DFT results

We ran hybrid DFT (HSE06) on a (100)-oriented orthorhombic Ca2Si surface (top layer Ca, then Ca and 2 Si, from the bulk band edges) and found that its ionisation energy is 2.44 eV.
We ran DFT (r2SCAN) on a (100)-oriented double perovskite Ba2CaTeO6 surface (top layer O, then 2 Ba, from the bulk band edges) and found that its ionisation energy is 4.68 eV.
We ran DFT (r2SCAN) on the (01-12) surface plane of sapphire (Al2O3) (top layer O, then Al, from the bulk band edges) and found that its ionisation energy is 7.28 eV.
We ran DFT (r2SCAN) on a (001)-oriented Mg6Sn2Ge surface (Immm, orthorhombic) (top layer Mg2Sn, then Mg2Ge, from the bulk band edges) and found that its ionisation energy is 4.04 eV.
We ran DFT (r2SCAN) on a (110)-oriented orthorhombic Cu2ZnGeS4 surface (top layer ZnS, then CuS, from the bulk band edges) and found that its ionisation energy is 4.90 eV.
We ran r2SCAN+rVV10 on a (100)-oriented BaAl2Te4 surface (P4/nbm, tetragonal) (top layer 2 Te, then BaAl2, from the bulk band edges) and found that its ionisation energy is 5.72 eV.
We ran hybrid DFT (HSE06) on a (11-2)-oriented (H3O)2ZrF6 surface (C2/c, monoclinic) (top layer F, then H, from the bulk band edges) and found that its ionisation energy is 10.82 eV.
When a (001)-oriented RuIn3 surface (P42/mnm, tetragonal) (top layer In, then In, from the bulk band edges) is calculated with DFT (r2SCAN), the ionisation energy is 3.89 eV.
We ran DFT (r2SCAN) on a (111)-oriented Sr2PbO4 surface (Pbam, orthorhombic) (top layer 2 O, then Sr, from the bulk band edges) and found that its ionisation energy is 4.84 eV.
When a (001)-oriented Sc3WO7 surface (C2221, orthorhombic) (top layer 2 O, then ScW, from the bulk band edges) is calculated with hybrid DFT (HSE06), the ionisation energy is 5.03 eV.
When a (100)-oriented Cd2ZnSe2S surface (Cmc21, orthorhombic) (top layer CdSe, then ZnS, from the bulk band edges) is calculated with hybrid DFT (HSE06), the ionisation energy is 6.36 eV.
When a (100)-oriented Li3PS4 surface (Pmn21, orthorhombic) (top layer Li, then S, from the bulk band edges) is calculated with DFT (r2SCAN), the ionisation energy is 6.34 eV.